Simulation summary

| Crystal | Symmetry | Case | Method | Remark | Result |
|---|---|---|---|---|---|
| monoclinic ZrO2 | P21/c | Cl on O's site next to La on Zr's site, in its lowest form at each charge | DFT-r2SCAN | not checked against measurements | transition level above valence band (0/-1) 4.11 eV; pressure coefficient of the transition level's height above the valence band (0/-1) 19 meV/GPa; pressure coefficient of the transition level's depth below the conduction band (0/-1) -18 meV/GPa |
| alpha-O₂Te | P4₁2₁2 | interstitial carbon | DFT-HSE06 | a lower state may be missing; the host's gap may be too narrow; this method missed its lab check | transition level above valence band (+2/+1) 2.92 eV; transition level below conduction band (+2/+1) 1.28 eV |
| wurtzite OZn | P6₃mc | nitrogen-for-oxygen substitution neighboring a vacant zinc site, total magnetic moment 0 μB for q = +3 and 1 μB for q = +2, metastable configuration at q = +2 | DD-r2SCAN | it has rearranged away from the named sites; the same atoms are lower as another defect; one charge is never the lowest (negative U) | transition level above valence band (+3/+2) 1.61 eV; transition level below conduction band (+3/+2) 1.74 eV |
| cubic O₃Sc₂ | - | interstitial titanium | r2SCAN with HSE06 band edges | a lower state may be missing; less sure for a partly filled d or f shell; the host's gap may be too narrow | transition level above valence band (+2/+1) 4.06 eV; transition level below conduction band (+2/+1) 1.63 eV; transition level above valence band (+1/0) 4.59 eV; transition level below conduction band (+1/0) 1.10 eV; transition level above valence band (0/-1) 5.14 eV; transition level below conduction band (0/-1) 0.55 eV |
| Co atom dissolved interstitially in amorphous As₂Se₃ | - | averaged over the lowest-energy site in each cell | PBEsol on r2SCAN geometries | not checked against measurements; a learned potential made the glass; the guest binds to a flaw of the glass in some cells; this method may prefer other sites; charge or spin leaves the guest in some cells; inside a band | transition level above valence band (+3/+1) -0.07 eV |
| rutile SnO2 | P42/mnm | Ir on Sn's site, in its lowest form at each charge | DD-r2SCAN | not checked against measurements | transition level above valence band (+1/0) 2.23 eV; pressure coefficient of the transition level's height above the valence band (+1/0) 9 meV/GPa; pressure coefficient of the transition level's depth below the conduction band (+1/0) 45 meV/GPa |
| 2H-AlN | - | germanium-for-aluminum substitution neighboring a magnesium-for-aluminum substitution, minimum-energy configuration at every charge state | HSEsol | the pair may not be bound; not checked against measurements | transition level above valence band (0/-2) 5.23 eV; pressure coefficient of the transition level's height above the valence band (0/-2) 28 meV/GPa; pressure coefficient of the transition level's depth below the conduction band (0/-2) 14 meV/GPa |
| cubic O₃Y₂ | Ia3̄ | interstitial cobalt | G0W0 from r2SCAN + r2SCAN relaxation energies | a lower state may be missing; less sure for a partly filled d or f shell; an unsure finite-size correction; the carriers may be the host's own; a charge may not be stable; the host's gap may be too narrow; not converged with the cell's size; not checked against measurements | transition level above valence band (+4/+3) 0.10 eV |
| 4H-CSi | - | scandium-for-silicon substitution neighboring a vanadium-for-silicon substitution, both on k sites of Si, spin moment 0 μB in charge state 0 and 1 μB in charge state -1, metastable in charge state 0 | DFT-HSE06 | - | transition level above valence band (0/-1) 1.58 eV; transition level below conduction band (0/-1) 1.56 eV |
| rutile (O₂Ti) | - | erbium-for-titanium substitution | DFT-HSE06 | the host's gap is unsure; not checked against measurements; 4f levels left out | transition level above valence band (+1/-1) 0.63 eV; transition level below conduction band (+1/-1) 2.78 eV |
| tetragonal MgSe₂Zn | P4̄m2 | iron-for-magnesium substitution, alloy with ordered site occupancies | r2SCAN+rVV10 with HSE06 band edges | less sure for a partly filled d or f shell; a charge may not be stable; the host's gap may be too narrow; this method missed its lab check | transition level above valence band (0/-1) 2.89 eV; transition level below conduction band (0/-1) 0.05 eV |
| wurtzite GaN | P6₃mc | germanium-for-gallium substitution neighboring a manganese-for-gallium substitution, μ_tot(q = +1) = 4 μB, μ_tot(q = 0) = 5 μB | DFT-r2SCAN | this method missed its lab check | transition level above valence band (+1/0) 1.02 eV; transition level below conduction band (+1/0) 1.35 eV |
| A-La₂O₃ | - | germanium-for-lanthanum substitution neighboring the oxygen self-interstitial, minimum-energy configuration at every charge state | DFT-HSE06 | the pair may not be bound; not checked against measurements | transition level above valence band (+2/+1) 0.85 eV; pressure coefficient of the transition level's height above the valence band (+2/+1) -70 meV/GPa; pressure coefficient of the transition level's depth below the conduction band (+2/+1) 75 meV/GPa |
| bixbyite In2O3 | Ia-3 | N on O's site next to a vacancy of O, net spin 1 μB at charge +2 and 0 μB at charge +1, in a metastable form at charge +1 | HISS | one charge is never the lowest (negative U); this method missed its lab check | transition level above valence band (+2/+1) 1.86 eV; transition level below conduction band (+2/+1) 1.69 eV |
| Rh atom dissolved interstitially in amorphous Hf₂Si₂O₅N₂ | - | averaged over the lowest-energy site in each cell | DD-PBE0 on r2SCAN geometries | not checked against measurements; a learned potential made the glass; charge or spin leaves the guest in some cells | transition level above valence band (+3/+2) 1.79 eV |
| quartz (O₂Si) | P3₂21 | zirconium-for-silicon substitution neighboring a vacant oxygen site, total magnetic moment 0 μB for q = +2 and 1 μB for q = +1, metastable configuration at q = +1 | DD-r2SCAN | it has rearranged away from the named sites; one charge is never the lowest (negative U); an unsure charge correction | transition level above valence band (+2/+1) 6.15 eV; transition level below conduction band (+2/+1) 4.44 eV |